Task: estimate the HSE06 ΔSCF on r2SCAN+rVV10 geometries result for a surface Hf atom (bonded to 4 O and 2 F, and to F of the adsorbate; 3.2 Å below the adsorbate-free surface's top heavy atom) beside intact adsorbed SiF4 on amorphous HfO$_{2}$ surface with F at an areal density of 6.7 atoms/nm² (surface concentration Γ = 0.84 nm⁻²) (remark: its lab check passed, but had no case like this; one small patch, and a learned potential made the glass; the surface is metastable, as it has a lower form; a bond of the surface opens; less sure for a transition metal in a compound).
Answer: core-level Hf 4f7/2 binding-energy shift (relative to the substrate's own line) 1.05 eV